hydroxylated α-cristobalite SiO2(101) (single silanols, 4.9 OH/nm²), C atom (in C10H29N4Ta; bonded to N and 3 C) of reacted Ta(NtBu)(NMe2)3 (turned into C10H29N4Ta (with H2 from the slab, on O)), surface coverage 0.61 nm⁻²; PBEsol ΔSCF on r2SCAN+rVV10 geometries (remark: its lab check passed, but had no case like this; other products may be lower); C 1s BE (vs. E_vac of the adsorbate-free surface, one-point calibration to experiment) 291.72 eV
hydroxyl-covered monoclinic HfO2(-111) with OH densities of 2.3 nm⁻² (terminal) and 2.3 nm⁻² (bridging), C atom (in C2H7N, which has no bond to the surface; bonded to 3 H and N; one of 2 alike) of reacted Hf(NMe2)4 (split into C6H18HfN3 (on Hf and O) and C2H7N (with H from the slab, with no bond to the surface)), surface coverage 0.76 nm⁻²; HSE06 ΔSCF on r2SCAN+rVV10 geometries (remark: its lab check passed, but had no case like this; other products may be lower); C 1s BE (vs. E_vac of the adsorbate-free surface, one-point calibration to experiment) 290.80 eV
bare Ir(111) slab, C atom (in C14H17Ru; bonded to 3 C, and to Ir of the surface) of reacted Ru(EtCp)2 (split into C14H17Ru (on Ir) and H (on Ir)), surface coverage 0.98 nm⁻²; r2SCAN ΔSCF on r2SCAN+rVV10 geometries (remark: its lab check passed, but had no case like this; other products may be lower); C 1s core-level binding energy (CLBE, Fermi-level reference, aligned to one measured peak) 284.34 eV
bare Mo(110) slab, C atom (in C4F4; bonded to 2 C, and to 3 Mo of the surface) of reacted hexafluorobutadiene (split into C4F4 (on Mo) and 2 × F (on Mo)), surface coverage 0.89 nm⁻²; RPBE ΔSCF on r2SCAN+rVV10 geometries (remark: its lab check passed, but had no case like this; other products may be lower); C 1s core-level binding energy (CLBE, Fermi-level reference, aligned to one measured peak) 283.68 eV